{"formula": "α-aluminum oxide", "sg": "R3̄c, No. 167", "case": "Nb(Al), in the q = +2 charge state", "xc": "r²SCAN", "Nb off-site displacement Δr [Å]": 0.06}